wurtzite GaN (P63mc), interstitial Ni by DD-RSH-CAM (remark: a lower state may be missing; this method missed its lab check on levels) => zero-phonon line for hole capture in charge state +1 2.47 eV, Franck–Condon relaxation energy on hole trapping by the +1 charge state 0.87 eV, mean energy of the phonons coupled to hole capture by a centre of charge +1 64 meV, lower bound on the Huang–Rhys factor S for hole capture in charge state +1 13.5, classical barrier for nonradiative hole capture in charge state +1 0.75 eV, luminescence band maximum for radiative capture of a hole by the defect with charge +1 1.61 eV
monoclinic HfO2 (P21/c), Fe on Hf's site, charge +2, spin 3, about C1 symmetry, nucleus: Hf with 7 O at 2.02 to 2.23 Å, 3.91 Å from the atom with the most spin by DD-PBE0 on HSE06 geometries (remark: a lower, rearranged state exists) => spin-up minus spin-down electron count in the atom's Voronoi cell -0.019 electrons